DFT results

With r²SCAN, we obtain for a (100) slab of magnesium nitrate (Pa-3) (outermost layer half a plane of Mg, subsurface O) an occupied surface-state energy referenced to the valence band top of 0.81 eV, a depth of empty surface states below the conduction band minimum of 0.54 eV and a mean tensile surface stress (τ11 + τ22)/2 of -0.2 N/m.
With r²SCAN, we obtain for a (001) slab of rubidium tetrafluoroborate (Pnma) (outermost layer F, subsurface F and Rb) an occupied surface-state energy referenced to the valence band top of 0.19 eV and a mean tensile surface stress (τ11 + τ22)/2 of 0.2 N/m.
Calculations on a (110) slab of orthorhombic indium vanadate (outermost layer half a plane of In, subsurface O) with r²SCAN yield an occupied surface-state energy referenced to the valence band top of 0.41 eV and a mean tensile surface stress (τ11 + τ22)/2 of -1.5 N/m.
Calculations on the (112) surface of MgSO4 (Cmcm) (ending in O over O and O) with r²SCAN yield an occupied surface-state energy referenced to the valence band top of 0.36 eV, a depth of empty surface states below the conduction band minimum of 0.10 eV and a mean tensile surface stress (τ11 + τ22)/2 of 0.0 N/m.
With r²SCAN, we obtain for a (010) slab of cesium tellurate (Pnma) (outermost layer O, subsurface Cs2TeO2) an occupied surface-state energy referenced to the valence band top of 0.34 eV and a mean tensile surface stress (τ11 + τ22)/2 of 0.0 N/m.
With r2SCAN+U, we obtain for a (01-15) slab of Al3FeZn2O8 (R-3m) (outermost layer half a plane of Al, subsurface 2 O) an occupied surface-state energy referenced to the valence band top of 1.10 eV, a depth of empty surface states below the conduction band minimum of 0.86 eV and a mean tensile surface stress (τ11 + τ22)/2 of 0.5 N/m.
With r²SCAN, we obtain for a (112) slab of scheelite-type calcium molybdate (I4_1/a) (outermost layer O, subsurface O) an occupied surface-state energy referenced to the valence band top of 0.18 eV and a mean tensile surface stress (τ11 + τ22)/2 of 0.6 N/m.
With r²SCAN, we obtain for a (10-11) slab of KPO2NH (R-3) (outermost layer O, subsurface KO) an occupied surface-state energy referenced to the valence band top of 0.28 eV, a depth of empty surface states below the conduction band minimum of 0.25 eV and a mean tensile surface stress (τ11 + τ22)/2 of -0.2 N/m.
With r²SCAN, we obtain for the (110) surface of RhSbS (P213) (ending in S over Rh) an occupied surface-state energy referenced to the valence band top of 0.13 eV, a depth of empty surface states below the conduction band minimum of 0.49 eV and a mean tensile surface stress (τ11 + τ22)/2 of 1.2 N/m.
Calculations on a (110) slab of cubic potassium hexabromoplatinate (Fm-3m) (outermost layer 2 Br, subsurface K2PtBr2) with r2SCAN+rVV10 yield an occupied surface-state energy referenced to the valence band top of 0.12 eV and a mean tensile surface stress (τ11 + τ22)/2 of 0.0 N/m.
With r²SCAN, we obtain for the (01-15) surface of delafossite CuScO2 (R-3m) (ending in half a plane of ScO2 over Cu) an occupied surface-state energy referenced to the valence band top of 0.47 eV, a depth of empty surface states below the conduction band minimum of 0.96 eV and a mean tensile surface stress (τ11 + τ22)/2 of 0.9 N/m.
With r2SCAN+U, we obtain for a (001) slab of CrBa2O4 (P2_1/c) (outermost layer Ba, subsurface O, pattern: 1 of 2 that end so) an occupied surface-state energy referenced to the valence band top of 0.12 eV and a mean tensile surface stress (τ11 + τ22)/2 of 0.5 N/m.
Calculations on a (100) slab of C14H14Cl2N4Pb (P2/c) (outermost layer half a plane of Cl, subsurface half a plane of Pb, H, half a plane of Cl and C) with r2SCAN+rVV10 yield an occupied surface-state energy referenced to the valence band top of 0.12 eV, a depth of empty surface states below the conduction band minimum of 0.25 eV and a mean tensile surface stress (τ11 + τ22)/2 of 0.1 N/m.
Calculations on a (100) slab of Ruddlesden-Popper Ti3Ca4O10 (outermost layer 3 O, subsurface 2 O) with r²SCAN yield an occupied surface-state energy referenced to the valence band top of 0.15 eV and a mean tensile surface stress (τ11 + τ22)/2 of 1.1 N/m.
Calculations on the (100) surface of β-BiFeO3 (Pnma) (ending in 2 O over Bi) with r2SCAN+U yield an occupied surface-state energy referenced to the valence band top of 0.22 eV and a mean tensile surface stress (τ11 + τ22)/2 of 1.9 N/m.
Calculations on a (10-12) slab of SnCaTeO6 (P-31c) (outermost layer 2 O, subsurface O) with r²SCAN yield an occupied surface-state energy referenced to the valence band top of 1.23 eV, a depth of empty surface states below the conduction band minimum of 0.30 eV and a mean tensile surface stress (τ11 + τ22)/2 of 0.9 N/m.